Computed values

1. wurtzite-type AlN doped with beryllium on 2.08% of the cation sites and oxygen on 2.08% of the anion sites, stress-free, one quasi-random Al47BeN47O cell: r2SCAN+rVV10 average QTAIM atomic charge of Al 2.50 e, average QTAIM atomic charge of Be 1.73 e, average QTAIM atomic charge of N -2.50 e, average QTAIM atomic charge of O -1.77 e
2. gaseous ethane (C2H6), C atom (bonded to 3 H and C; one of 2 alike), isolated molecule: HSE06 ΔSCF on r2SCAN+rVV10 geometries C 1s photoelectron peak position on a vacuum-referenced binding-energy scale calibrated with one experimental line 290.73 eV, C 1s CLS relative to C coordinated to 4 H in an isolated CH4 molecule -0.11 eV